Computed values

According to PBEsol, PbGe3 (space group P-4m2) has a DOS within ~0.4 eV of E_F of 0.129 states/eV per atom.

According to vdW-DF3-opt2, Pt2W (space group Immm) has a DOS within ~0.4 eV of E_F of 0.513 states/eV per atom.